Computed values

SmYCo17 [R3m]
functional: PBE
V/N: 12.7 Å^3/atom

SnGeS2Se2, sheet, +2% uniaxial strain along a shortest lattice vector, other dimensions held
functional: WC
CBM depth below vacuum: 5.70 eV

Re$_3$Fe$_3$Pt$_2$ [Amm2], -4.5% [001] uniaxial strain, lateral dimensions fixed
functional: PBEsol
net magnetic moment μ: 0.38 Bohr magnetons per atom

CuZn$_3$O$_4$ [P3m1]
functional: LDA
DOS near E$_F$ (about ±0.2 eV): 0.430 states/eV per atom
maximum local spin moment: 0.000 μB

KLaTi2O6 [Amm2]
functional: PBEsol
V/N: 11.8 Å^3/atom

GaAlBN$_3$ [P3m1], under 3 GPa pressure
functional: PBEsol
hole effective mass m$_h$* harmonically averaged over directions: 0.652 mₑ

Mn$_5$Ga$_3$B [P6$_3$/mcm]
functional: PBE
V/N: 12.4 Å^3/atom

BaSrAs [I4/mmm]
functional: SCAN
DOS near E$_F$ (about ±0.2 eV): 0.341 states/eV per atom

TiTa8AlC6 [P-6m2], +2.4% biaxial strain in the (0001) plane
functional: PBEsol
net magnetic moment μ: 0.00 Bohr magnetons per atom

CsCl-type TiRu, under 1.5 GPa pressure
functional: PET-OMat-S (machine-learned potential)
remark: without LO-TO splitting
maximum zone-center phonon frequency (no LO-TO splitting): 218 1/cm

ordered Sn$_{0.0625}$Ge$_{0.5625}$Si$_{0.375}$ [P3m1], +1.2% (0001) biaxial strain
functional: PBE
ε$_⊥$ (normal to the (0001) plane): -0.378 %

bridgmanite (MgSiO$_3$), under uniaxial strain of +0.75% in the [100] direction
functional: mBJ
hole effective mass m$_h$* harmonically averaged over directions: 1.711 mₑ